Calculated properties

IrAs3 (Im-3) | DFT-r2SCAN | highest lattice vibrational frequency 315 cm^-1 | average phonon frequency 200 cm^-1 | Debye temperature θD from the average phonon frequency 384 K | largest phonon band gap 0 cm^-1 | ZPE 37.2 meV atom⁻¹ | specific heat at constant volume at 298 K 0.220 J g⁻¹ K⁻¹
rhombohedral Se4Sn3 (R-3m, No. 166) | r2SCAN+rVV10 | highest lattice vibrational frequency 203 cm^-1 | average phonon frequency 109 cm^-1 | Debye temperature θD from the average phonon frequency 210 K | largest phonon band gap 16 cm^-1 | ZPE 20.3 meV atom⁻¹ | specific heat at constant volume at 298 K 0.253 J g⁻¹ K⁻¹